amorphous HfO2 with 6.7 OH per nm², then with OH replaced by Cl at 0.8 per nm², recoil ejection of HfCl from the surface, kick along the outward normal to the group HfCl as a whole, which has 6 Hf-O bonds to the surface and whose Hf lies 2.19 Å below the highest atom, 1.19 nm² cell at 0 K, one trajectory after a recoil of 14.72 eV, the departing fragment being the kicked atoms with any ligands that hung on them, less any that have broken away
functional: r²SCAN molecular dynamics
remark: may be off, as the trajectory didn't conserve energy well; a learned potential made the glass
m_sph of the departing fragment at t = 14.8 fs: 0.00 μ_B
m_sph of the departing fragment at t = 29.8 fs: 0.00 μ_B
m_sph of the departing fragment at t = 47.8 fs: 0.00 μ_B
m_sph of the departing fragment at t = 68.8 fs: 0.00 μ_B
m_sph of the departing fragment at t = 88.3 fs: 0.00 μ_B
m_sph of the departing fragment at t = 116.8 fs: 0.00 μ_B